PET-OMat-S (machine-learned potential) gives a neutral Ge vacancy in Fe5Ge in P-3m1 (36-atom cell, Fe-rich) a formation energy of 2.07 eV.
r²SCAN gives the neutral Ge vacancy (V_{Ge}) in RuCo3Ge3Si in R3 (32-atom host supercell, chemical potentials taken from the elemental phases) a formation energy of 1.07 eV.
GGA-PBEsol gives a neutral vanadium antisite on the Ac site in AcZn2VN4 in I-42m (32-atom host supercell, chemical potentials taken from the elemental phases) a formation energy of 3.39 eV.
r2SCAN+SOC gives a neutral In interstitial in Ca2RhIn3 in P63/mmc (36-atom cell, from the pure elements) (remark: doubtful: it includes the strain energy of another functional's geometry) a formation energy of 1.68 eV.
GGA-PBEsol gives a neutral Al vacancy (site 3 of 3) in SrAl12 in I4/mmm (52-atom cell, Al-rich) a formation energy of 0.58 eV.
GGA-PBEsol predicts that a neutral Ge antisite on the Si site (Ge_{Si}) (next to 2 Si and 2 Sn) in ordered Sn0.5Ge0.125Si0.375 in Amm2 (32-atom host supercell, chemical potentials taken from the elemental phases) has a formation energy of -0.11 eV.
vdW-DF2 gives the neutral Ti vacancy (V_{Ti}) (site 4 of 4) in Ti4Pt4GeSi3 in R3m (36-atom host supercell, chemical potentials taken from the elemental phases) (remark: doubtful: it includes the strain energy of another functional's geometry) a formation energy of 2.89 eV.
DFT-LDA gives a neutral Mg antisite on the Sc site (Mg_{Sc}) in MgScZr2 in Pmm2 (32-atom host supercell, chemical potentials taken from the elemental phases) (remark: doubtful: it includes the strain energy of another functional's geometry) a formation energy of 0.26 eV.
r2SCAN+D3(BJ) predicts that the neutral Se vacancy (V_{Se}) (site 7 of 8) in NbW2MoSe8 in Cm (24-atom host supercell, chemical potentials taken from the elemental phases) has a formation energy of 2.70 eV.
r2SCAN+SOC gives a neutral B interstitial defect (B_{i}) in IrAu2Zn5 in C2/m (32-atom host supercell, chemical potentials taken from the elemental phases) (remark: doubtful: it includes the strain energy of another functional's geometry) a formation energy of 1.25 eV.
PET-MAD-S 1.6 (machine-learned potential) gives a neutral Te vacancy (site 3 of 5) in Sn2Ge4SeTe5 in Pm (24-atom cell, from the pure elements) a formation energy of 1.49 eV.
GGA-PBEsol predicts that a neutral Si-on-Al antisite in Al2Si2O7 in P21/c (44-atom cell, from the pure elements) has a formation energy of 4.23 eV.
BLYP predicts that the neutral Mo vacancy (V_{Mo}) (site 2 of 2) in W3Mo4 in I4/mmm (35-site supercell, μ_Mo at the Mo-rich limit) (remark: doubtful: it includes the strain energy of another functional's geometry) has a formation energy of 1.78 eV.
PET-OMat-S (machine-learned potential) predicts that a neutral Pt antisite on the Mg site (Pt_{Mg}) in MgHfPt2Bi2 in Fdd2 (24-atom host supercell, chemical potentials taken from the elemental phases) has a formation energy of 1.91 eV.
HSE06+D3(BJ) gives a neutral Se vacancy (6-fold site) in Sb4Se3 in R-3m (28-atom cell, Sb-rich) (remark: doubtful: it includes the strain energy of another functional's geometry) a formation energy of 1.95 eV.
PET-MAD-S 1.6+D3(BJ) (machine-learned potential) gives the neutral Sb vacancy (V_{Sb}) (site 6 of 6) in Ga5Al3As2Sb6 in Pm (32-atom host supercell, chemical potentials taken from the elemental phases) a formation energy of 3.45 eV.
SG4 gives a neutral Au-on-Mg antisite (site 1 of 2) in Mg3Au12In in P4/mmm (32-atom cell, from the pure elements) (remark: doubtful: it includes the strain energy of another functional's geometry) a formation energy of 1.51 eV.
HSE predicts that the neutral Ru vacancy (V_{Ru}) (next to 6 Ru and 8 Ta) in Ta3Ru4Cu in Pmmm (32-atom host supercell, chemical potentials taken from the elemental phases) (remark: doubtful: it includes the strain energy of another functional's geometry) has a formation energy of 2.48 eV.
TM predicts that a neutral Fe vacancy in FeCo4Al3 in P4/mmm (32-atom cell, from the pure elements) (remark: doubtful: it includes the strain energy of another functional's geometry) has a formation energy of 2.84 eV.
r²SCAN gives the neutral Y vacancy (V_{Y}) in BaYF5 in P4/mmm (28-atom host supercell, chemical potentials taken from the elemental phases) a formation energy of 20.66 eV.
PET-MAD-S 1.6 (machine-learned potential) predicts that the neutral Zr vacancy (V_{Zr}) (site 5 of 5) in Zr4CN3 in P-1 (32-atom host supercell, chemical potentials taken from the elemental phases) has a formation energy of 3.13 eV.
PET-OMat-S (machine-learned potential) gives a neutral Si vacancy in Y2Cr2CSi2 in C2/m (28-atom cell, from the pure elements) a formation energy of 2.84 eV.
r²SCAN predicts that a neutral Ti antisite on the Ir site (Ti_{Ir}) in Ti2CrIr in P4/mmm (32-atom host supercell, chemical potentials taken from the elemental phases) has a formation energy of 2.69 eV.
r2SCAN+SOC gives a neutral Ru antisite on the Nb site (Ru_{Nb}) in Nb2RuIr9 in P4/mmm (48-atom host supercell, chemical potentials taken from the elemental phases) (remark: doubtful: it includes the strain energy of another functional's geometry) a formation energy of 2.74 eV.
r2SCAN+SOC predicts that a neutral S vacancy (site 7 of 10) in TaMo4S10 in Cm (30-atom cell, from the pure elements) (remark: doubtful: it includes the strain energy of another functional's geometry) has a formation energy of 2.96 eV.
HSE predicts that a neutral La vacancy (20-fold site) in La3Ag2Al7 in R-3m (48-atom cell, from the pure elements) (remark: doubtful: it includes the strain energy of another functional's geometry) has a formation energy of 3.60 eV.
rev-vdW-DF2 gives the neutral Ta vacancy (V_{Ta}) in ZrTaSi in P4/nmm (24-atom host supercell, chemical potentials taken from the elemental phases) (remark: doubtful: it includes the strain energy of another functional's geometry) a formation energy of 2.21 eV.
GGA-PBEsol gives a neutral Al antisite on the Sb site (Al_{Sb}) in GaAl2As2Sb in Imm2 (30-atom host supercell, chemical potentials taken from the elemental phases) a formation energy of 2.26 eV.
r²SCAN predicts that a neutral Se antisite on the Cu site (Se_{Cu}) in a sheet of Cu2Sb2Se5 (36-atom host supercell, chemical potentials taken from the elemental phases) has a formation energy of 0.95 eV.
rVV10 gives the neutral Ga vacancy (V_{Ga}) (site 1 of 7) in InGa7Te2Se6 in P1 (32-atom host supercell, chemical potentials taken from the elemental phases) a formation energy of 2.32 eV.
r2SCAN+rVV10 gives a neutral Co antisite on the Mn site (Co_{Mn}) in MnRhCoZn in F-43m (32-atom host supercell, chemical potentials taken from the elemental phases) a formation energy of -0.07 eV.
HSE06+D3(BJ) predicts that the neutral As vacancy (V_{As}) (site 1 of 3) in TeAs2 in P-3m1 (63-site supercell, μ_Te at the Te-rich limit) (remark: doubtful: it includes the strain energy of another functional's geometry) has a formation energy of 1.30 eV.